Computed values

crystal  symmetry  case  theory  remark  result
HNiOCl  R3m, No. 160  -  r2SCAN  -  V/N 13 Å³/atom
Zr2FeIn  -  (110) film, about 9 Å thick (on the ordered crystal's own axes)  PBEsol  -  magnetization M 0.0 μ_B/atom
Mg₅SrS₆  C2/m, No. 12  -  SCAN+rVV10  doubtful: it includes the strain energy of another functional's geometry  formation energy -1.8 eV per atom
Rb2CdCl2Br2  I4/mmm  (100) surface, 10.4 Å film  LDA  doubtful: it includes the strain energy of another functional's geometry  surface energy per unit area 0.2 J m⁻²
SnGaY₂Ge  P2₁/m, No. 11  Li(Ga), 1/6 substitution  PET-OMAD-S (machine-learned potential)  -  substitutional energy 0.7 eV
InSiO₃  P3̄1m, No. 162  -  BLYP  -  calculated band gap Eg 1.3 eV
Sn₃ZrS₄Se₄  C2/m, No. 12  Te(S) (next to 2 Sn and 1 Zr), 1/8 substitution  HSE06  -  calculated maximum gap around the Fermi energy 0.524 eV; calculated occupied-unoccupied gap 0.524 eV
Au₂CaSi₂  -  (100) film, approximately 11 Å thick, with Ag on the outermost Au sites  PBEsol  -  DOS near EF (about ±0.2 eV) 0.395 states/eV per atom
NbTaTi₂C₄  I4/mmm, No. 139  neutral V(Ti), cell size N_atoms = 32  r2SCAN  -  average nearest-neighbor outward relaxation at the defect site 0.067 Å; largest displacement of a host atom 0.072 Å
ε-gallium(II) selenide  -  Rh(Ga) (site 1 of 2), 1/16 substitution  optB88-vdW  doubtful  net spin magnetic moment per cell 0.223 μB; highest spin moment of any atom 0.129 μB
lacunar spinel GaNb₄S₈  -  neutral Oᵢ, cell size N_atoms = 26  r2SCAN  -  DOS near EF (about ±0.4 eV) 0.308 states/eV per atom
Ni3Fe  P63/mmc  (0001) surface, 4.0 Å film  r²SCAN+rVV10  -  DOS near EF (about ±0.2 eV) 0.856 states/eV per atom; spin polarization ratio near the Fermi energy -61.00 %; highest spin moment of any atom 3.244 μB